Calculated properties

Task: estimate the r2SCAN-D4/SMD//B3LYP-D4 result for the H<sub>3</sub>PO<sub>4</sub>-aided aqueous reaction of water with the SiO<sub>2</sub> model cluster Si(OH)<sub>3</sub>-OSiF<sub>3</sub> that breaks the Si–O bond (1 M etchant, 3 more waters treated explicitly, associative channel) (remark: this method missed its lab check; the change with temperature is unreliable).
Answer: log10 of the Eyring rate constant per bond (s⁻¹) at 80 °C and 1 M etchant 0.9 and log10 of the Eyring rate constant per bond (s⁻¹) at 160 °C and 1 M etchant 0.9

Q: What does r2SCAN+rVV10 give for polar orthorhombic Hf<sub>0.5</sub>Zr<sub>0.5</sub>O<sub>2</sub> with Ti substituting for 6.25% of the cations ((001) film with ε<sub>xx</sub> = ε<sub>yy</sub> = -3% in the film plane, one Hf<sub>15</sub>Zr<sub>15</sub>Ti<sub>2</sub>O<sub>64</sub> SQS supercell, homogeneous reversal via space group Pbcm, O atoms traversing the cation planes)?
A: The anion switching displacement relative to the cations (mean) is 0.661 Å and the Z* of an anion averaged over its travel is -1.93 e.

Q: What does PBEsol on HSE06 geometries give for the Ti interstitial in Si-I (charge +1, spin 3/2, about Td symmetry, nucleus: Si with 4 Si at 2.35 to 2.36 Å, 5.95 Å from the atom with the most spin, mean of 12 alike) (remark: the isotropic part lacks core polarization)?
A: The A<sub>iso</sub>(²⁹Si) is -3.81 MHz and the silicon-29 dipolar hyperfine coupling constant (A∥ − A<sub>iso</sub>)/2 is -0.28 MHz.

Task: estimate the transition-state theory on r2SCAN-D4//PBE0-D3(BJ) result for the gas-phase reaction SeH(SMe) → Se + MeSH (remark: not checked against measurements; the saddle lies below the separated products; the products need a change of spin).
Answer: log10 k<sub>uni</sub> (s⁻¹) in the high-pressure limit at 200 °C -5.7, log10 k<sub>uni</sub> (s⁻¹) in the high-pressure limit at 300 °C -2.0 and log10 k<sub>uni</sub> (s⁻¹) in the high-pressure limit at 400 °C 0.6

Q: What does r2SCAN give for an As dopant on a Si site neighboring a S dopant on an O site in α-quartz SiO<sub>2</sub> in P3<sub>2</sub>21, no. 154 (charge state +1) (remark: such values missed their lab check)?
A: The initial-state O 1s BE shift vs. pristine bulk (one atom, 3.7 Å from defect center) is 0.65 eV and the initial-state O 1s BE shift vs. pristine bulk (one atom, 3.8 Å from defect center) is 0.74 eV.

Task: estimate the r2SCAN+rVV10 result for one H2O molecule in silicon-rich amorphous SiN:H containing 13 at.% hydrogen (modeled as Si<sub>52</sub>N<sub>56</sub>H<sub>16</sub>) (at rest in the lowest-energy site of one cell, centered 2.38 Å from the nearest atom of the pristine glass, shortest contact H–N 2.06 Å) (remark: the glass is a bond-switching model; for the intact gas, which may also react with the glass).
Answer: q<sub>Bader</sub>(molecule) -0.02 e, maximum intramolecular bond distance 0.978 Å, maximum atomic displacement of the glass 0.15 Å and glass deformation energy E<sub>def</sub> 0.06 eV

Q: What does LAK on r2SCAN geometries give for a Zn atom (bonded to 4 O; 2.89 Å from the defect) at an O vacancy (charge +2; the missing O was bonded to 1 In and 3 Zn; nearest metals Zn at 1.8 Å, Zn at 2.4 Å, Zn at 2.5 Å, Zn at 2.9 Å and In at 3.2 Å) in a-InGaZnO (In:Ga:Zn = 5:1:6) (remark: such values missed their lab check; a learned potential made the glass)?
A: The ⁶⁷Zn quadrupole coupling C_Q (eQV_zz/h) is -8.8 MHz.

Task: estimate the ωB97M-V//ωB97X-D3(BJ) result for gaseous GaClI (name: chloroiodogallium) (remark: not checked against measurements).
Answer: first vertical ionization energy 8.70 eV, adiabatic ionization energy 7.74 eV and adiabatic electron affinity EA_ad 3.17 eV

Task: estimate the ωB97M-V/SMD//B3LYP-D4 with no outer waters result for the aqueous conversion of [Bi(HO2)2(H2O)4]⁺ (roughly octahedral, singlet, ligand bound by 2 O, protonated at O ×2) to [Bi(HO2)2(H2O)5]⁺ (pentagonal bipyramidal, singlet, ligand bound by 2 O, protonated at O ×2) (balanced by liquid water; ligand, in any protonation state: peroxide) (remark: not checked against measurements).
Answer: ΔG° at 25 °C 14.8 kJ mol⁻¹

Q: What does r2SCAN give for the Σ5 (310)[001] symmetric tilt grain boundary in L12 Al3Sc (remark: not checked against measurements)?
A: The grain boundary energy is 0.948 J m-2 and the interface excess volume per area is 0.36 Å.

Q: What does r2SCAN give for O interstitial in amorphous Ga-Zn-O (Ga:Zn = 1:5) (peroxo species when q = 0, r(O–Zn) = 1.93, 2.08 Å and, for the partner atom, r(O′–Zn) = 1.94, 1.98 Å) (remark: a learned potential made the glass; not checked against measurements, and a related check on crystals missed; a single hole may be bound too weakly; one site in one model; includes a lasting rearrangement of the glass; a lower form of another sort isn't counted; the holes would rather be in the valence band)?
A: The transition level ε(−1/−2) measured down from the CBM is 1.51 eV and the transition level ε(−1/−2) measured from the VBM is -0.19 eV.

Task: estimate the HSE06 on r2SCAN geometries result for an O atom (bonded to 2 In and 1 Ga; 3.51 Å from the defect) at an O vacancy (charge +2; the missing O was bonded to 2 In and 1 Ga; nearest metals In at 2.2 Å, In at 2.4 Å, Ga at 2.8 Å, Ga at 3.1 Å and Ga at 3.4 Å) in amorphous In-Ga mixed oxide with a molar In-to-Ga ratio of 1:1 (remark: such values missed their lab check; a learned potential made the glass; includes a lasting rearrangement of the glass).
Answer: ¹⁷O quadrupole coupling constant (C_Q) 5.98 MHz

Q: What does PBEsol on r2SCAN geometries give for the model's only Si atom bonded to three O and one W in the amorphous SiO2 in a stack of W(110)/a-SiO<sub>2</sub>/W(110) stack with 1.8 extra O atoms per nm² (remark: atoms' shifts narrowly missed their lab check; one small model of the interface; the stack has a lower, rebuilt form; the shift's zero is unsure by a few tenths of an eV; the frozen core made Si's shifts 12% too large in test molecules)?
A: The initial-state Si 2p binding-energy shift (relative to the mean line 3 to 5.5 Å from the metal in the amorphous SiO2) is -0.75 eV.

Q: What does r2SCAN with a full core hole give for an O atom (neighbours Ga at 1.83 Å (which has 4 O), Zn at 1.89 Å (4 O), Zn at 1.95 Å (4 O)) in a-InGaZnO (In:Ga:Zn = 1:3:6) (melt-quench model no. 2, without defects, 1 eV smearing, energy calibration from the experimental ZnO peak position) (remark: not checked against measurements; a learned potential made the glass)?
A: The absolute height of the 1st of 3 peaks in the oxygen K-edge absorption spectrum is 0.93 Mb, the cross section at the 2nd of 3 maxima in the O K-edge NEXAFS is 1.00 Mb and the O K-edge XANES intensity at the top of peak 3 of 3 (as a cross section) is 0.46 Mb.

Q: What does r2SCAN+rVV10//rev-vdW-DF2 give for the bond scission of adsorbed Al(CH<sub>3</sub>)<sub>2</sub>F that gives Al(CH<sub>3</sub>)<sub>2</sub>* and F* on molybdenum (321) (remark: the same calculation in rev-vdW-DF2 missed its lab check)?
A: The forward activation barrier from the adsorbed reactant is 0.24 eV and the E<sub>TS</sub> − E(gas-phase reactant) is -2.59 eV.

Q: What does PBEsol on rescaled r2SCAN geometries give for an unsupported 1.07-nm-thick nanosheet with (0001) faces, made of Ru in P6<sub>3</sub>/mmc, no. 194 (d = 5 ML, current parallel to [11-20], T = 300 K) (remark: not checked against measurements)?
A: The width-normalised ballistic conductance for a chemical potential shift of -0.2 eV is 22.3 G₀/nm, the width-normalised ballistic conductance for a chemical potential shift of -0.1 eV is 23.7 G₀/nm, the width-normalised ballistic conductance for a chemical potential shift of +0.1 eV is 25.6 G₀/nm and the width-normalised ballistic conductance for a chemical potential shift of +0.2 eV is 25.3 G₀/nm.

Task: estimate the B2GP-PLYP-D3(BJ)//ωB97X-D3(BJ) result for gaseous Cu(acac)(NCMe) (name: (acetonitrile)(acetylacetonato)copper) (remark: not checked against measurements; the double hybrid and the other functionals disagree).
Answer: first vertical ionization energy 7.80 eV and adiabatic ionization energy 7.24 eV

Task: estimate the PBE0-D3(BJ)//ωB97X-D3(BJ) result for the gas-phase dissociation Si2Me6 → SiMe3 + SiMe3 (remark: not checked against measurements).
Answer: ΔE<sub>diss</sub>(0 K) 3.29 eV

Task: estimate the HSE06 ΔSCF on r2SCAN geometries result for a C dopant on a N site neighboring a Mg dopant on a Si site in beta-Si<sub>3</sub>N<sub>4</sub> (charge -1, on the N site with 3 Si at 1.73 Å, atom: Si with 3 N at 1.73 to 1.76 Å and 1 C at 1.82 Å, 1.8 Å from the defect) (remark: such values missed their lab check; the frozen core may make Si's shifts 10 to 20% too large).
Answer: Si 2p binding energy shift with respect to the pristine bulk -0.90 eV

Q: What does r2SCAN+rVV10 give for an O atom (bonded to H and C, and to Ta of the surface) of intact adsorbed iPrOH on distorted cubic TaN(100) without adsorbates (coverage 0.65 × 10¹⁴ cm⁻²) (remark: the thin slab distorts; the surface is metastable, as it has a lower form)?
A: The r(O-H) is 0.98 Å, the r(O-C) is 1.46 Å, the adsorbate–surface O–Ta bond length is 2.22 Å and the z coordinate relative to the highest non-hydrogen atom of the slab without adsorbate is 1.6 Å.

Task: estimate the PBEsol on HSE06 geometries result for Y on Hf's site next to a vacancy of O in monoclinic HfO2 in P21/c (charge 0, spin 1/2, on the O site with 3 Hf at a mean 2.08 Å, about C1 symmetry).
Answer: combined contribution of all hafnium atoms to the net spin magnetisation 0.51 electrons, combined contribution of all oxygen atoms to the net spin magnetisation 0.33 electrons and combined contribution of all yttrium atoms to the net spin magnetisation 0.16 electrons

Q: What does scalar-relativistic Hartree-Fock give for a single gas-phase pair of neutral Ti and Cs atoms (head-on approach along the lowest potential curve found, at the stated c.m. energy) (remark: not checked against measurements)?
A: The distance of closest approach r<sub>0</sub> at E = 3000 eV is 0.4328 Å.

Task: estimate the PBEsol result for BaTiO<sub>3</sub> perovskite ((001) film clamped to the lattice of SrVO3, space group P4mm, pseudocubic axes a ≤ b, single domain at 0 K and fixed strain) (remark: the same calculation in r2SCAN+rVV10 missed its lab check; the cell is polar, so this may be a frozen ferroelectric's response; r2SCAN+rVV10 missed a lab check of how strain shifts anatase's soft mode).
Answer: electric-field-induced polarisation at 1 MV/cm along the softer of the two film-normal directions 1.50 μC cm⁻² and volumetric energy storage density (ESD) at 1 MV/cm across the film thickness in the softer bias polarity 0.77 J/cm³

Task: estimate the r2SCAN+rVV10//rev-vdW-DF2 result for the loss of CH<sub>3</sub>CH(CH<sub>2</sub>)CH<sub>3</sub> from Ti(CH<sub>3</sub>CH(CH<sub>2</sub>)CH<sub>3</sub>)Cl<sub>3</sub>* to form TiCl<sub>3</sub>* + CH<sub>3</sub>CH(CH<sub>2</sub>)CH<sub>3</sub>* on γ-TiAl(110) (Al-terminated) (remark: this method puts whole depositions too far uphill; the energy of spin polarization is rev-vdW-DF2's; the slab's lower magnetic state isn't used).
Answer: reaction energy with each species adsorbed separately 0.46 eV